DFT results

Compound & Theory & Remark & Electron barrier [eV] & Hole barrier [eV] \\
\hline
hexagonal NbN(10$\bar{1}$1) deposited on cubic ZnS(110) & r2SCAN+rVV10 with HSE06 band edges & this method failed a lab check: a barrier's change between two metals on one substrate & 0.932 & 2.47 \\
Yb on BP(110) & r2SCAN with HSE06 band edges & this method failed a lab check: a barrier's change between two contacts on one III–V crystal; this method failed a lab check: a barrier's change between two nitrides or other such compounds on Si or Ge & 1.28 & 0.671 \\
bcc Nb(110) deposited on orthorhombic SrBi$_2$Ta$_2$O$_9$(110) & r2SCAN+rVV10 with HSE06 band edges & this method failed a lab check: a barrier's change between two metals on one substrate & 0.675 & 3.06 \\
1L-arsenene supported on HfN(100) & r2SCAN+rVV10 with HSE06 band edges & the sheet didn't stay whole; this method failed a lab check: a barrier's change between two contacts, against spectra & 0.450 & 1.66 \\